Computed values

orthorhombic HfSnO4 (Cmmm), interstitial H atom by DFT (r2SCAN) (remark: may include the filling of a band) => binding energy of one added H atom -1.48 eV